Simulation summary

| compound | system | functional | remark | resistance-area product [fΩ m²] | 1 − T̄ (T̄ = mean electron transmission probability) [%] | Landauer conductance per unit area [×10¹⁵ S/m²] |
|---|---|---|---|---|---|---|
| Σ83 (992)[1-10] symmetric tilt grain boundary in bcc W | - | PBEsol + Landauer transport | the same calculation in r2SCAN missed its lab check | 1.14 | 50.4 | 0.4438 |
| metal-to-metal interface of fcc Ir(111) with an interfacial C dose of 12.1 × 10¹⁴ at/cm² | listed from the bottom up, close-packed rows parallel, the two leads aligned | PBEsol + Landauer transport | the same calculation in r2SCAN missed its lab check on sharp joins of pure metals; an idealized interface; a lower structure may exist | 1.27 | 70.6 | 0.5572 |